Calculated properties

Q: What does HSE06 on r2SCAN geometries give for an O atom (bonded to 2 In, 1 Ga and 1 Zn; 3.57 Å from the defect) at an O vacancy holding two H (charge +2; as one H on metal and a hydroxyl; the missing O was bonded to 1 In, 1 Ga and 2 Zn; nearest metals Ga at 1.8 Å, Zn at 2.1 Å, In at 2.3 Å, Zn at 2.5 Å and Zn at 3.3 Å) in amorphous InGaZnO4 (cooled at 270 K/ps) (remark: such values missed their lab check; a learned potential made the glass)?
A: The ¹⁷O quadrupole coupling constant (C_Q) is 2.56 MHz.

Q: What does r2SCAN+rVV10//rev-vdW-DF2 give for CH3CH2OH adsorbed on Co(0001) (remark: the same calculation in rev-vdW-DF2 missed its lab check)?
A: The adsorption energy, with more negative values meaning stronger binding is -0.78 eV and the reaction energy to form it from the gases CH$_{4}$, H$_{2}$O and H$_{2}$ is 1.06 eV.

Task: estimate the hybrid DFT (HSE06) result for interstitial Fe inside the layer in free-standing monolayer 2H-WSe2 (remark: the same atoms are lower as another defect; such sites, shapes and spins missed their lab check).
Answer: nearest-neighbor distance of the Fe atom (to Se) in the 0 charge state 2.30 Å, atomic charge of Fe by Bader partitioning, total charge 0 0.27 e, nearest-neighbor distance of the Fe atom (to W) in the -1 charge state 2.15 Å and atomic charge of Fe by Bader partitioning, total charge -1 0.24 e

Task: estimate the HISS result for interstitial H near the interface of amorphous SiO2 on amorphous InGaZnO4 (1.9 Å into the amorphous InGaZnO4 from interface 2, bonded to 1 O at charge +1, bonded to 1 O at charge -1, Fermi level at the VBM of amorphous InGaZnO4, against H2 molecules) (remark: one site in one model; the H stays a proton, with its electrons on the stack's own atoms; not checked against measurements).
Answer: formation energy, charge state 0 1.50 eV and formation energy, charge state -1 4.16 eV

Task: estimate the LAK on r2SCAN geometries result for an O atom (bonded to 1 In and 3 Zn; 2.39 Å from the defect) at interstitial H (charge +1; as a hydroxyl; nearest metals Zn at 2.3 Å, Zn at 2.4 Å, Zn at 2.4 Å, Zn at 2.5 Å and Zn at 2.9 Å) in amorphous InZnO_x (In/Zn = 1/5) (remark: such values missed their lab check; a learned potential made the glass; includes a lasting rearrangement of the glass).
Answer: ¹⁷O quadrupole coupling constant (C_Q) 1.59 MHz

Q: What does DFT (r2SCAN) give for Si3Ge (P-4m2) with In on 1.56% of the Ge sites (1.9×10²⁰ cm⁻³) (ordered alloy, periodic array of neutral dopants, at the undoped r2SCAN lattice, no spin-orbit coupling) (remark: not checked against measurements)?
A: The energy shift upon doping of the lowest component of the split valence band maximum is -0.195 eV, the Bloch spectral weight of the lowest level of the split VBM is 16 %, the energy shift upon doping of the second-lowest component of the split valence band maximum is 0.074 eV and the SW of the 2nd-lowest VBM sublevel is 83 %.

Q: What does one-shot HSE06 on r2SCAN+rVV10 orbitals and geometries give for an isolated slab with 2 metal-atom layers built from bulk P21/c HfO$_{2}$ in the (001) orientation (with 2 adsorbed H$_{2}$O per face in a 26 Å² surface unit cell) (remark: this method missed its lab check; sensitive to the arrangement of H; the k-mesh can miss a band edge)?
A: The E$_{vac}$ − E$_{VBM}$(bulk) averaged over both surfaces is 7.03 eV.

Task: estimate the r2SCAN+rVV10 result for the etch step (*NH)2(*O)SiF + HCl(g) → (*NH)2SiClF + *OH (HCl breaking the Si-O back bond; NH in place of two of the site's O neighbours) on α-cristobalite SiO$_{2}$(101) surface with 4.9 single silanols/nm² (in-plane cell area of 1.63 nm²) (remark: this method missed its lab check on barriers).
Answer: energy barrier from the adsorbed reactants to the transition state 1.98 eV, E$_{TS}$ (relative to separated reactants) 1.48 eV and reverse activation energy 1.09 eV

Task: estimate the B3LYP-D4/C-PCM with no outer waters result for [NbOF$_{2}$(OH)$_{3}$]²⁻ in aqueous solution (oct., spin mult. 1).
Answer: shortest bond distance d(Nb–F) 2.025 Å, longest Nb–F bond distance 2.132 Å, Nb–O(oxo) bond distance 1.768 Å, d$_{min}$(Nb–OH) 2.018 Å and longest Nb–OH bond length 2.025 Å

Q: What does DFT (r2SCAN) give for an In atom (bonded to 5 O; 3.48 Å from the defect) at an O vacancy holding one H (charge -1; as H on metal; the missing O was bonded to 2 In and 2 Ga; nearest metals Ga at 2.0 Å, In at 2.2 Å, In at 2.4 Å, Ga at 2.5 Å and Ga at 3.3 Å) in amorphous InGaO_x (In/Ga = 3/1) (remark: such values missed their lab check, which had only other elements; a learned potential made the glass; it may ionize in a larger cell; metals trap two of the electrons, and in HSE06 such forms are almost never as stable as charge +1; includes a lasting rearrangement of the glass)?
A: The ¹¹⁵In NMR quadrupolar coupling parameter C_Q is -237 MHz and the asymmetry parameter η of the electric field gradient tensor is 0.71.

Task: estimate the harmonic transition-state theory on r2SCAN+rVV10//rev-vdW-DF2 result for the reaction NH3* + Cl* → NH2* + HCl* on W(110) (remark: the same calculation in rev-vdW-DF2 missed its lab check on barriers; only an estimate, as no saddle converged).
Answer: log10 k$_{fwd}$ (s⁻¹ per site, unit coverages) at 200 °C -6.6, log10 k$_{fwd}$ (s⁻¹ per site, unit coverages) at 300 °C -3.3, log10 k$_{fwd}$ (s⁻¹ per site, unit coverages) at 400 °C -1.0 and log10 k$_{b}$ (s⁻¹ per site, unit coverages) at 300 °C 9.5

Task: estimate the r2SCAN+rVV10 result for α-PbO2-type TiO2 with 2 Y for Ti and 1 O vacancy in 12 formula units (lowest arrangement found, stress-free) (remark: this method missed its lab check; the rutile cell can't hold a distortion that may lower it; the α-PbO2-type cell is partly reconstructed; these methods wrongly put other TiO2 phases below rutile; the α-PbO2-type cell's phonons weren't tested).
Answer: energy difference ΔE relative to the rutile structure -82.7 meV per formula unit